Calculated properties

With PBEsol on HSE06 geometries, we obtain for the B_C-S_C complex in 4H-SiC (P63mc) (4H polytype, charge 0, spin 1/2, on the hexagonal site of C and the quasi-cubic site of C, about C1 symmetry, nucleus: C with 4 Si at 1.84 to 1.90 Å, 1.84 Å from the atom with the most spin) (remark: probably depends on the cell's size; rough, as it's sensitive to the k-mesh) a carbon-13 contact hyperfine coupling of 27.4 MHz and a dipolar ¹³C hyperfine coupling constant T (A∥ = a_iso + 2T) of 1.23 MHz.
With PBEsol on HSE06 geometries, we obtain for Be on C's site next to a vacancy of C in C (Fd-3m) (charge -2, spin 1, about C3v symmetry, nucleus: C with 4 C at 1.54 Å, 2.46 Å from the atom with the most spin, mean of 6 alike) a carbon-13 contact hyperfine coupling of 11.0 MHz, a dipolar ¹³C hyperfine coupling constant T (A∥ = a_iso + 2T) of 1.70 MHz and a Voronoi spin population of the atom of 0.026 electrons.